Calculated properties

We ran hybrid DFT (HSE06) on KGe₃As₃ (Pnma) and found that its calculated electronic band gap is 1.51 eV.